With DFT (r2SCAN), we obtain for a neutral N vacancy (site 3 of 4) in InAl3N4 (P3m1) (32-atom cell, from the pure elements) an E_form of 6.0 eV.

Calculations on the (001) surface of yttrium tantalate (P21/c, monoclinic) (7.5 Å thick film) with DFT (PBE) yield a surface energy per unit area of 0.9 J/m^2.

With vdW-DF-cx, we obtain for the (010) surface of TiGeO4 (Cmmm) (16.1 Å film) an ionisation energy of 7.7 eV.

With DFT (PBE), we obtain for the (101) surface of tetragonal zirconia (5.9 Å thick film) (remark: doubtful: it includes the strain energy of another functional's geometry) a surface energy per unit area of 0.9 J/m^2. In the lab, ZrO2 (tetragonal, P42/nmc) shows a mean surface energy of 0.9 J/m² (nanostructure, surface enthalpy, nanocrystalline samples, area from XRD crystallite size, oxide melt solution calorimetry).

With DFT (r2SCAN), we obtain for A15 Nb3Sb a unit cell dimension a of 5.278 angstrom, a density of 9.046 g/cm³, a nearest-neighbor distance averaged over all atoms of 2.717 angstrom and an average distance between Nb and its 14 nearest neighbours of 3.067 angstrom. When Nb3Sb (Pm-3n) is measured, a = 5.264 Å (β-W) and the density is 9.126 g/cm³ (β-W).

With DFT (r2SCAN), we obtain for GaAl2F9 (Cmmm) (remark: doubtful) a length of lattice vector c of 3.661 angstrom.

Calculations on the (010) surface of Ti2N2O (Cmc21, orthorhombic) (6.0 Å thick film) with DFT (PBEsol) yield a surface energy per unit area of 1.4 J/m^2.

With PBE+D3(BJ), we obtain for a neutral B interstitial in ordered NbS0.5Se1.5 (P3m1, trigonal) (pure-element reservoirs, 24-atom supercell) an E_form of 0.5 eV.

Calculations on a neutral vacancy on the O sublattice in scandium oxysulfide (P63/mmc, hexagonal) (supercell of 30 atoms) with DFT (PBEsol) yield a calculated max. energy gap near EF of 1.406 eV and a calculated HOMO-LUMO energy gap ΔEHL of 0.541 eV.

Calculations on HfZrTiSe6 (P3m1) with rev-vdW-DF2 (remark: doubtful: it includes the strain energy of another functional's geometry) yield an enthalpy of formation of -1.3 eV atom⁻¹.

Calculations on an ultrathin sheet of Hf4S3Te4Se with DFT (LDA) yield a work function Φ of 5.2 eV.

Calculations on a (001) film of PbS (about 12 Å thick, with Hg for the outermost Pb) with r²SCAN+rVV10 yield a mean density of states in a window of roughly ±0.2 eV centred on EF of 0.369 states/eV per atom.

With DFT (PBE), we obtain for CuAu-ordered InGaSb2 (P-4m2) (remark: doubtful: the k-mesh, or the interpolation on it, may be too coarse) a G_Hill of 18.96 GPa, a Young's modulus E in the Hill approximation of 49.20 GPa, a polycrystalline Poisson's ratio ν (Hill average) of 0.297, a polycrystalline longitudinal sound velocity of 3.505 km/s, a transverse sound velocity vt of the polycrystalline aggregate of 1.883 km/s and an elastic-constant Debye temperature TD of 194.7 K.

With hybrid DFT (HSE06), we obtain for Sc2GaN3 (P-3m1, trigonal) a calculated minimum direct energy gap of 3.217 eV.

With PBE+D3(BJ), we obtain for an ultrathin sheet of TiSeTe (R3m, rhombohedral) (5L) a nearest-neighbor distance averaged over all atoms of 2.627 angstrom, a vertical distance between the top and bottom atoms of 29.63 angstrom and an average interlayer distance d of 6.556 angstrom.

With DFT (LDA), we obtain for the (11-20) surface of ZrSiC2 (R3m, rhombohedral) (9.9 Å thick film) an E_vac − E_CBM of 3.1 eV.